Calculated properties

amorphous Si₃N₄ with NH₂ and NH (rearranged configuration), one impact of a neutral 5 eV O atom, incident along the normal, aimed at a point 0.1 Å from the highest Si atom, on a line that passes 0.60 Å from H 0.7 Å above the top and 0.66 Å from N at the top, slab at 0 K by r²SCAN+rVV10 on r²SCAN geometries (remark: not checked against measurements; a longer run might end differently; one trajectory, not a mean; a learned potential made the glass) => lasting energy change (of the relaxed slab holding the O and whatever left it, at rest, over the untouched slab and the free projectile) -2.40 eV
amorphous In-Ga-Zn oxide (In:Ga:Zn = 2:3:1), O atom (neighbours In at 2.05 Å (which has 5 O), In at 2.08 Å (6 O), In at 2.13 Å (6 O)), defect-free, quenched sample 5, 1 eV broadening, energy scale calibrated to ZnO's measured peak by r²SCAN with half a core hole (remark: such values missed their lab check; a learned potential made the glass) => onset of the O K-edge absorption (where the cross-section reaches 0.25 Mb) 531.10 eV, centroid of the O K-edge absorption (over 528 to 548 eV) 538.48 eV, peak energy of the O K-edge absorption (1st of 2 peaks) 532.7 eV, peak energy of the O K-edge absorption (2nd of 2 peaks) 537.2 eV
amorphous In-Ga-Zn-O (In:Ga:Zn = 1:4:1), Zn atom (bonded to 3 O and 1 H; to 5 O without the defect; 1.71 Å from the defect) at an O vacancy holding two H (charge +2; as one H on metal and a hydroxyl; the missing O was bonded to 1 In, 1 Ga and 2 Zn; nearest metals Zn at 1.9 Å, Zn at 2.0 Å, Ga at 2.2 Å, In at 2.4 Å and Ga at 3.5 Å) by DFT-r2SCAN (remark: such values missed their lab check; a learned potential made the glass; the structure isn't a minimum in HSE06) => quadrupole coupling C_Q of ⁶⁷Zn -24.2 MHz, field-gradient asymmetry η 0.88
pristine RuO₂(110) surface, etch step *Ru + *OH + HCl(g) → *Ru-Cl + H2O(g) (HCl turning OH into H2O; once the site has reacted with 1 HCl), 1.18 nm² cell by rev-vdW-DF2//r²SCAN+rVV10 (remark: not checked against measurements; its electronic state is in doubt; r2SCAN+rVV10's magnetism here may be an artefact) => reaction energy (from the separated reactants to the separated products) 0.75 eV, reaction energy (from the separated reactants to the separated products, at the best site found) -0.24 eV, reaction energy (from the separated reactants to the adsorbed products, before desorption) -1.48 eV